First-principles data

At the HSE06 hybrid DFT level, S on O's site next to Zr on Si's site in α-quartz SiO2 [P3221] (charge +3, spin 1/2, about C1 symmetry, nucleus: S with 1 O at 1.58 Å and 1 Si at 2.34 Å, part of the defect and with the most spin) shows a local spin population from Voronoi analysis of 0.723 electrons, a spin-up minus spin-down s occupation in the atom's PAW sphere of 0.018 electrons, an integrated p spin density inside the atomic PAW sphere of 0.465 electrons and a N<sub>d</sub>↑ − N<sub>d</sub>↓ in the atom's PAW sphere of 0.006 electrons. According to PBEsol on HSE06 geometries, a Mg-for-Hf substitution neighboring a S-for-O substitution (Mg<sub>Hf</sub>–S<sub>O</sub>) in monoclinic HfO<sub>2</sub> (charge -1, spin 1/2, on the O site with 3 Hf at a mean 2.08 Å, about C1 symmetry, nucleus: Hf with 6 O at 2.09 to 2.22 Å and 1 S at 2.47 Å, 2.47 Å from the atom with the most spin) (remark: this charge is never the stable one) has a local spin population from Voronoi analysis of 0.005 electrons. At the r2SCAN+rVV10 level, the reaction O-H* + O-AlH2(NEtMe2)* → (O)2AlH(NEtMe2)* + H2 (later ligand exchange; following O-H* + AlH3(NEtMe2) → O-AlH2(NEtMe2)* + H2; the grafted Al is bonded to one O and one OH of the surface) on hydroxylated α-Al<sub>2</sub>O<sub>3</sub>(0001) surface bearing 15.3 bridging OH per nm² (1.37 nm² cell) (remark: this method missed its lab check on barriers; the product probably has a lower form) shows an E<sub>a</sub>,rev (from adsorbed products) of 0.93 eV. At the harmonic transition-state theory on optB88-vdW//rev-vdW-DF2 level, the reaction Ir(hfac)(CO)2* → Ir(CO)2* + hfac* on Ir(111) precovered with 1.2 hfac per nm² (1.61 nm² cell, hfac: hexafluoroacetylacetonate) (remark: the same calculation in rev-vdW-DF2 missed its lab check on clean surfaces' barriers; the barrier may be too high, as the path starts above the reactants' lowest state; DFT didn't follow the whole path; may be too fast, as any rise to the separated fragments isn't counted) shows a base-10 logarithm of the forward reaction rate constant in s⁻¹ at 200 °C of -3.0, a base-10 logarithm of the forward reaction rate constant in s⁻¹ at 300 °C of -0.4, a base-10 logarithm of the forward reaction rate constant in s⁻¹ at 400 °C of 1.4 and a log10 of the probability of reaction per impinging gas molecule at 300 °C, provided the layer does not block it of 0.0.